rVV10 predicts that Ba4SnGeBi4 (Cm) (remark: doubtful: it includes the strain energy of another functional's geometry) has an energy of mixing from Ba2GeBi2 and Ba2SnBi2 in the C2/m structure of 2.123 meV/atom.